Computed values

| Compound | Space group | System | Method | Result |
|---|---|---|---|---|
| CuVO3 | R3c | - | r²SCAN+U | shear modulus 40 GPa; Young's modulus 109 GPa |
| hexagonal Ga₂PSe | P6₃mc | - | DFT-r2SCAN | electronic permittivity by r2SCAN 8.19 |
| orthorhombic LiCoB₄(021) surface | Pbam | - | DFT-r2SCAN | work function 4.43 eV |
| monoclinic Hf₂TeO₆ | P2₁/c | - | r²SCAN+D4 | shear modulus 60 GPa; Young's modulus 154 GPa |
| rhombohedral Ba₃PbNiCrRe₂O₁₂ | R3m | - | DFT-r2SCAN | volume 12.7 Å³ per atom |
| orthorhombic YMg₉ | Cmmm | - | DFT-r2SCAN | bulk modulus 40 GPa |
| orthorhombic MoTcAlB₂ | Cmcm | spin-orbit: if heavy | DFT-r2SCAN | phonon-limited resistivity at 300 K along the best direction in r2SCAN, with any correction for spin-orbit coupling 18.26 μΩ cm; ratio of the highest to the lowest resistivity by direction in r2SCAN, with any correction for spin-orbit coupling 3.86; phonon-limited resistivity at 77 K by Ziman's formula 3.26 μΩ cm; rise of the phonon-limited resistivity with temperature at 300 K in r2SCAN, with any correction for spin-orbit coupling 0.421 % per K; Drude lifetime of the electrons at 300 K in r2SCAN, with any correction for spin-orbit coupling 15.5 fs; plasma energy in r2SCAN, with any correction for spin-orbit coupling 3.08 eV |
| orthorhombic ordered BaGe₂Te₁.₅Se₃.₅ | Ima2 | - | r²SCAN+rVV10 | magnetic moment 0.00 μB per atom |
| orthorhombic Zr₄Mo₃Re₃Tc₂ | Amm2 | - | the Boltzmann equation for a metal (on r²SCAN's electron-phonon coupling, with PBEsol's spin-orbit correction) | mean free path of electrons at 300 K 1.5 nm; phonon-limited resistivity at 300 K 103.86 μΩ cm; resistivity at 300 K of a square wire 8 nm wide in r2SCAN, with any correction for spin-orbit coupling 107.9 μΩ cm; Drude lifetime of the electrons at 300 K in r2SCAN, with any correction for spin-orbit coupling 4.3 fs; ratio of the highest to the lowest resistivity by direction in r2SCAN, with any correction for spin-orbit coupling 1.29; phonon-limited resistivity at 300 K along the best direction in r2SCAN, with any correction for spin-orbit coupling 95.20 μΩ cm |
| orthorhombic Pt₃S₄ | Fmmm | - | r²SCAN+rVV10 | shear modulus 17 GPa; Young's modulus 45 GPa |
| monoclinic ordered CsHg₀.₇₅Zn₀.₂₅GaTe₃ | C2/c | - | DFT-r2SCAN | shear modulus 10 GPa; Young's modulus 25 GPa |
| β-NaFeO2-type ZnGeN₂ | - | temperature: 300, grain: 20 | DFT-r2SCAN | lattice thermal conductivity along c at 300 K by the Boltzmann equation in r2SCAN 68.84 W/(m K) |